Simulation summary

formula & space group & case & theory & remark & electron band mass [m₀] \\
\hline
AsKMgO$_{4}$ & I-4 & - & PBEsol & - & 0.52 \\
Al7PSb6 & I-4m2 & - & PBEsol & - & 0.21 \\
C$_{7}$Si$_{4}$Ti$_{3}$ & R3m & +2.4% biaxial strain in the (0001) plane & WC & doubtful & 0.83 \\
FK$_{3}$Te & Pm-3m & - & PBEsol & - & 0.26 \\
AlNbO$_{6}$Pb$_{2}$ & Amm2 & - & mBJ & doubtful & 1.49 \\
ordered Cd$_{0.375}$Hg$_{0.625}$O & P1 & - & r2SCAN+D3(BJ) & - & 1.07 \\
GaS$_{2}$SbSe & Cm & - & r2SCAN & - & 1.04 \\
FeLa$_{2}$LiO$_{6}$ & R-3 & +1.5% uniaxial strain along [0001] & r2SCAN & not the ground state & 1.51 \\
C18H4F4N4S4 & P-1 & at 3 GPa & r2SCAN+rVV10 & doubtful & 1.40 \\
zinc-blende BeS & F-43m & +2% biaxial strain in the (001) plane & LDA (VWN) & - & 0.37 \\
CS$_{2}$ & P4$_{2}$/mnm & - & rVV10 & doubtful & 1.04 \\
Cl$_{6}$MgMn & P312 & - & mTASK & - & 1.41 \\
X2-Y2SiO5 & C2/c & - & PBEsol & - & 0.54 \\
CaCdOS & P63mc & - & LDA & - & 0.25 \\
β-Li3TaO4 & C2/c & -3% uniaxial strain along [100] & r2SCAN & doubtful & 1.85 \\
HfSSe & P6$_{3}$mc & - & LDA+SOC & - & 0.50 \\